First-principles data

Task: estimate the r2SCAN+rVV10 with independent particles and HSE06's gap result for KZnP (P63/mmc).
Answer: electronic permittivity by independent particles 6.75, spread of the onset of absorption between polarisations 1.17 eV, limiting solar efficiency of a film 500 nm thick 24.7 % and absorption coefficient at 589 nm 2.39 per μm

Q: What does an independent-particle absorption spectrum (r2SCAN+D4, shifted to HSE06's gap) give for AlWO4 (C2/m)?
A: The electronic permittivity by independent particles is 5.36, the absorption coefficient at 350 nm is 1.05 per μm and the calculated height of the onset of absorption above the band gap is 0.09 eV.